Simulation summary

1. Y₂Ga₂GeSi (Amm2): DFT-r2SCAN reflectivity for light of wavelength 450 nm 57 %, reflectivity for light of wavelength 550 nm 56 %, reflectivity for light of wavelength 633 nm 59 %, reflectivity for light of wavelength 650 nm 59 %